DFT results

crystal; space group; system; theory; remark; result
amorphous multicomponent oxide with In, Ga and Zn cations in a mole ratio of 1:1:4; -; "O atom (bonded to 1 Ga and 3 Zn; 2.60 Å from the defect) at interstitial H (charge -1; as H on metal; nearest metals Ga at 1.6 Å, In at 2.2 Å, Zn at 2.5 Å, In at 3.4 Å and Ga at 3.5 Å)"; LAK on r²SCAN geometries; "such values missed their lab check; a learned potential made the glass; usually not the lowest form at this charge; includes a lasting rearrangement of the glass"; ¹⁷O C_Q -1.54 MHz
4H-silicon carbide; P6₃mc, #186; complex formed by a substitutional boron impurity at the carbon site and a substitutional nitrogen impurity at the carbon site, 4H polytype, charge +1, spin 1/2, on the hexagonal site of C and the quasi-cubic site of C, about C1 symmetry, nucleus: N with 4 Si at 1.89 to 1.91 Å, part of the defect, 3.09 Å from the atom with the most spin; DD-PBE0 on HSE06 geometries; -; "¹⁴N isotropic hyperfine coupling constant -0.18 MHz; dipolar hyperfine coupling T of ¹⁴N (A∥ = A_iso + 2T) 0.34 MHz; CQ(¹⁴N) -0.30 MHz; atomic spin population (Voronoi partitioning) 0.004 electrons"
amorphous In-Ga-Zn oxide (In:Ga:Zn = 10:1:1); -; O atom (bonded to 3 In at 2.05 to 2.15 Å), defect-free, quenched sample 1; r²SCAN with semicore states; "such values missed their lab check; a learned potential made the glass"; ¹⁷O C_Q 3.56 MHz
a-InGaZnO₄ at a low density of 4.75 g/cm³; -; O atom (bonded to 1 In and 2 Ga at 1.86 to 2.28 Å), pristine, quenched model 2; r²SCAN; "such values missed their lab check; a learned potential made the glass"; "¹⁷O C_Q 6.33 MHz; quadrupole asymmetry parameter η 0.10"
EtSH adsorbed on fluorinated bixbyite Y2O3(111), with 3.1 bridging F per nm²; -; not dissociated, surface concentration 0.52E14 cm-2; HSE06-D3//r²SCAN+rVV10; "not checked against measurements; at best metastable, as a reacted form is lower in r2SCAN+rVV10"; adsorption energy (negative if bound) -1.16 eV
(111)-oriented Si surface capped with H atoms; -; "reaction Si2H6(g) + H* → Si2H5* + H2(g) (exchange with a surface group; the molecule's Si atom gives one of its own H atoms to the leaving group, and takes the surface's) at a surface Si atom, calculated in a cell of 1.15 square nanometers"; transition-state theory on HSE06-D3(BJ)//r²SCAN+rVV10; not checked against measurements; "log10 of the gas-surface reaction rate per available site (s⁻¹) at a reactant partial pressure of 1 Torr and 400 °C -9.2; log10 of the gas-surface reaction rate per available site (s⁻¹) at a reactant partial pressure of 1 Torr and 600 °C -6.0; log10 of the gas-surface reaction rate per available site (s⁻¹) at a reactant partial pressure of 1 Torr and 800 °C -3.9; log10 of the gas-surface reaction rate per available site (s⁻¹) at a reactant partial pressure of 1 Torr and 1000 °C -2.4; log10(kf/s⁻¹) at 400 °C starting from the adsorbed pre-reaction complex -1.8; log10(kf/s⁻¹) at 600 °C starting from the adsorbed pre-reaction complex 1.8"
the gas-phase dissociative electron attachment e⁻ + AcOH → OAc + H⁻; -; parent molecule: acetic acid; ωB97M-V//ωB97X-D3(BJ); not checked against measurements; thermochemical threshold at 0 K 3.91 eV
BI3 adsorbed on α-cristobalite SiO2(101) with 4.9 single silanols per nm²; -; coverage 0.61 per nm², intact; rev-vdW-DF2//r²SCAN+rVV10; the same calculation in r2SCAN+rVV10 missed its lab check; adsorption energy (negative if bound) -0.86 eV
clean W(110) surface; -; "reaction Hf(NMe2)4 → Hf(NMe2)3* + NMe2* (Hf(NMe2)4 = tetrakis(dimethylamido)hafnium) at a full inhibitor layer of diethyl sulfide (bound by Et2S → C2H5S* + C2H5*; 2.7 per nm²), cell footprint 1.48 nm²"; r²SCAN+rVV10; "not checked against measurements; the inhibitors move aside, over an unknown barrier"; "ΔE‡ relative to the separated reactants 1.73 eV; activation barrier from the adsorbed state 2.50 eV; shift of the transition-state energy by the inhibitor, inhibited less uninhibited surface, each at its best site 5.31 eV; ΔE_rxn (separated reactants → adsorbed products) 1.13 eV"
gaseous RuBr; -; name: ruthenium monobromide; binary-encounter-Bethe (BEB) theory on Hartree-Fock orbitals with an ωB97M-V threshold; "not checked against measurements; its ionization threshold is unsure; Hartree-Fock's electronic state may differ from DFT's"; "10 eV total electron ionisation (EI) cross-section 0.484 Å²; 12 eV total electron ionisation (EI) cross-section 1.54 Å²; 15 eV total electron ionisation (EI) cross-section 3.40 Å²; 20 eV total electron ionisation (EI) cross-section 5.89 Å²; 30 eV total electron ionisation (EI) cross-section 8.65 Å²; 50 eV total electron ionisation (EI) cross-section 10.4 Å²"
Si₃N₄ with an overlayer of SiO₂ (model 2); -; "N atom (bonded to 3 Si at 1.71 to 1.73 Å; 1.7 Å from the defect's centre; 6.2 Å into the amorphous Si3N4 from the interface) at a Si dangling bond (backed by three N) (charge -1; 5.4 Å into the amorphous Si3N4 from the interface) in a stack"; PBEsol ΔSCF on HSE06 geometries; "atoms' shifts narrowly missed their lab check; one small model of the interface; the defect has rebonded away from its first site"; final-state contribution to the N 1s core-level shift relative to the same atom without the defect -0.10 eV
beta-gallium oxide; -; substitutional nickel impurity at the gallium site, Ga site, CN = 6 (O), d_avg = 2.00 Å, M = 0 μB (q = +1), 1 μB (q = 0); HISS; such values missed their lab check; spectral width of the emission at T = 0 K (e⁻ capture, initial q = +1) 0.56 eV
wet-etch step in which aqueous F⁻ breaks the Si-N bond of the SiCN cluster model Si(NH₂)₃-N(CH₃)₂; -; microsolvated by 3 extra waters, 1 mol/L etchant, associative route; LC-ωPBE-D3(BJ)/SMD//B3LYP-D4; "this method missed its lab check; the change with temperature is unreliable; ωB97M-V's Si-N barriers are far below those from measured etch rates"; base-10 logarithm of the per-bond Eyring rate in s⁻¹ at 80 °C and an etchant concentration of 1 mol L⁻¹ -0.3
reaction Ti(N(CH3)2)Cl* → Ti(N(CH3)2)* + Cl* on Si-terminated C54-TiSi2(111); -; -; rev-vdW-DF2; this method missed its lab check; intrinsic activation energy of the surface step, from the adsorbed reactant 0.79 eV
a Si dangling bond (backed by three O) near the interface of SiO2 on Si(001) (model 4); -; 3.8 Å into the amorphous SiO2 from interface 1; r²SCAN; "one site in one model; shallow levels aren't counted"; single stable charge state over the full range of EF in the Si gap 1 e
pyridine adsorbed on bare AlN(10-10); -; not dissociated, surface concentration 1.08E14 cm-2; RPBE-D3//r²SCAN+rVV10; not checked against measurements; adsorption energy (negative if bound) -1.76 eV
(Y, Nb) co-doped monoclinic ZrO₂ (P21/c) with 6.25% Y and 6.25% Nb on the cation sites; -; in-plane lattice fixed to the polar phase's (001) plane at +2% biaxial strain, most stable orientation of this phase, one Zr₂₈Y₂Nb₂O₆₄ special quasirandom structure; r²SCAN+rVV10; -; "effective coordination number of Y 6.7; average length of bonds to Y 2.252 Å; effective coordination number of Zr 6.6; average length of bonds to Zr 2.139 Å; effective coordination number of Nb 6.3; average length of bonds to Nb 2.037 Å"
cyclo[CH₂CH₂CH₂CHCH](ads) on Si-terminated MoSi₂(101̄1) (hexagonal phase); -; -; r²SCAN+rVV10//rev-vdW-DF2; the same calculation in rev-vdW-DF2 missed its lab check; "adsorption energy E_ads (negative = bound) -1.68 eV; formation energy referenced to gas-phase CH₄ and H₂ 3.75 eV"
Al(CH₃)₃Br(a) → Al(CH₃)₂Br(a) + CH₃(a) on the molybdenum (110) surface; -; -; optB88-vdW//rev-vdW-DF2; "the same calculation in rev-vdW-DF2 missed its lab check; an adsorbate has partly split; a pose with a barely broken bond is lower; the path may rise further; only an estimate, as no saddle converged; a reactant or product has no intact minimum; further bonds break past the saddle"; intrinsic activation energy of the surface step, from the adsorbed reactant 0.18 eV
α-aluminum fluoride; R3̄c, #167; substitutional arsenic impurity at the aluminum site; r²SCAN with HSE06 band edges; a further charge may be stable; "highest stable charge state 2 e; minimum stable charge state -3 e"
fluorinated α-Al2O3(0001), with 10.2 F per nm²; -; ligand transfer F* + SiCl4 → Cl* + SiFCl3, which hands Cl to a top Al atom (originally bonded to 2 O and 2 F), 1.37 nm² cell; HSE06-D3(BJ)//r²SCAN+rVV10; "not checked against measurements; the starting site has a lower form"; "pre-reaction adsorption energy, negative for a bound state -0.42 eV; ΔE_rxn (separated reactants → separated products) -0.35 eV; reaction energy from the separated reactants to the adsorbed products, before desorption -0.90 eV; reaction energy of the product desorption step 0.54 eV"
NiAs-type platinum monobismuthide; -; single-crystalline, (112̄0) top surface, in-plane current with I ⟂ [0001], specularity parameter p = 0 at all surfaces; r²SCAN + a Boltzmann size-effect model; "not checked against measurements; its bulk resistivity comes from a calculation that missed its lab check"; "ρ(295 K) of a square wire, w = h = 5 nm 28.4 μΩ·cm; ρ(295 K) of a square wire, w = h = 10 nm 19.4 μΩ·cm; ρ(295 K) of a square wire, w = h = 20 nm 14.8 μΩ·cm"
W monomer on a monolayer of Mo strained pseudomorphically to Ru(0001); -; -; transition-state theory on PBEsol with r²SCAN+rVV10's prefactor; "not checked against measurements; the added element's arrangement is assumed"; "rate constant k_hop(25 °C) per path, easiest direction 1e+07 s⁻¹; rate constant k_hop(100 °C) per path, easiest direction 1.2e+08 s⁻¹; rate constant k_hop(250 °C) per path, easiest direction 2e+09 s⁻¹; rate constant k_hop(400 °C) per path, easiest direction 9.4e+09 s⁻¹"
beta-silicon nitride; -; complex formed by a substitutional germanium impurity at the silicon site and a nitrogen vacancy, 3-fold Si-coordinated N site, mean distance 1.74 Å, total magnetic moment 1 μB for q = -2 and 0 μB for q = -3, metastable configuration for q = -2; HSE; "it has rearranged away from the named sites; such values missed their lab check"; "lattice relaxation energy in charge state -2, starting from the relaxed structure of charge state -3 1.04 eV; HR factor, q = -2, starting at the q = -3 geometry 27; effective mode energy in charge state -2, one-dimensional -2/-3 configuration coordinate 33 meV; lattice relaxation energy in charge state -3, starting from the relaxed structure of charge state -2 1.06 eV; HR factor, q = -3, starting at the q = -2 geometry 27; effective mode energy in charge state -3, one-dimensional -2/-3 configuration coordinate 34 meV"
polar Pca2₁ phase of Hf₀.₅Zr₀.₅O₂ with 6.25 cat.% Y and compensating vacancies on 1.56% of O sites; -; (001) film, εxx = εyy = 0%, single SQS cell (Hf₁₅Zr₁₅Y₂O₆₃); r²SCAN+rVV10; -; "calculated density 8.017 g cm⁻³; effective phonon frequency of the polar modes 304 cm-1"
amorphous multicomponent oxide with In, Ga and Zn cations in a mole ratio of 4:1:1; -; "O atom (bonded to 4 In; 2.65 Å from the defect) at an O vacancy holding one H (charge -1; as H on metal; the missing O was bonded to 4 In; nearest metals Ga at 1.7 Å, In at 1.7 Å, In at 1.8 Å, In at 3.2 Å and Zn at 3.6 Å)"; LAK on r²SCAN geometries; "such values missed their lab check; a learned potential made the glass; it may ionize in a larger cell; metals trap two of the electrons, and in HSE06 such forms are almost never as stable as charge +1"; ¹⁷O C_Q -1.52 MHz
amorphous In-Ga-Zn oxide (In:Ga:Zn = 2:1:2); -; "Zn atom (neighbours O at 1.93, 1.98 and 1.98 Å; nearest metal Ga at 2.85 Å; 1.85 Å from the defect) with the most spin in its sphere at an O vacancy (charge +1; the missing O was bonded to 1 In, 1 Ga and 1 Zn; nearest metals Zn at 1.8 Å, In at 1.9 Å, Ga at 2.4 Å, Zn at 3.0 Å and In at 3.3 Å)"; HSE06 on r²SCAN geometries; "a learned potential made the glass; this form is never the stable one in HSE06"; "s-orbital spin population in the atom's PAW sphere 0.063 electrons; l = 1 projected spin population in the atom's PAW augmentation sphere 0.054 electrons; local d spin magnetization in the PAW sphere 0.001 electrons"
amorphous HfO₂ with 6.7×10¹⁴ OH/cm²; -; "reaction O-H* + Hf(MeCp)2Me(OMe) → O-Hf(MeCp)2(OMe)* + CH4 (Hf(MeCp)2Me(OMe) = methoxo(methyl)bis(methylcyclopentadienyl)hafnium) at a full inhibitor layer of trimethoxy(propyl)silane (bound by Si(nPr)(OMe)3 + H* → SiC5H13O2* + CH4O; 2.5 per nm²), less one molecule per cell,, cell footprint 1.19 nm²"; HSE06-D3(BJ)//r²SCAN+rVV10; "not checked against measurements; one patch of a glass that a learned potential made"; "ΔE_rxn (separated reactants → adsorbed products) -1.25 eV; ΔE_rxn (separated reactants → separated products) -1.35 eV"
pristine (100) surface of TiN; -; reaction phenol → C6H5O* + H* (by C-H scission, on the surface's metal atoms), 1.16 nm² supercell, gas pressure 10 Pa; transition-state theory on rev-vdW-DF2//r²SCAN+rVV10; "this method missed its lab check on sticking probabilities; with estimated vibrations"; "Arrhenius activation energy of the reaction from the adsorbed state at 250 °C 1.44 eV; base-10 logarithm of the unimolecular rate constant from the adsorbed state in s⁻¹ at 250 °C -1.3; base-10 logarithm of the reverse rate coefficient in s⁻¹ at 250 °C 6.8; log10 of the reactive sticking coefficient at 250 °C -10.5"
Al_i in amorphous CaMgSi₂O₆; -; q = 0, average of the lowest-energy sites of the cells; r²SCAN; "not checked against measurements; a learned potential made the glass; charge or spin leaves the guest in some cells"; "incorporation energy with respect to bulk Al 0.60 eV; solution energy relative to a free Al atom -2.99 eV"
an isolated pair of neutral Ge and Pt atoms; -; lowest electronic state found, relative to the separate atoms; scalar-relativistic Hartree-Fock; not checked against measurements; "V(r = 0.35 Å) 8601.7 eV; V(r = 0.4 Å) 5884.1 eV; V(r = 0.45 Å) 4154.0 eV; V(r = 0.5 Å) 2979.2 eV; V(r = 0.6 Å) 1557.1 eV; V(r = 0.7 Å) 864.7 eV"
polar orthorhombic (Pca21) HfO2 with Al on 3.12% of the cation sites, Gd on 3.12% of the cation sites and compensating vacancies on 1.56% of the O sites; -; stress-free, one quasi-random Hf30AlGdO63 cell, uniform polarization reversal with the polar and spacer layers swapping roles; HSE06 on r²SCAN+rVV10 geometries; "another path to the same state is lower; 4f levels left out"; theoretical electronic band gap (at the transition state) 5.5 eV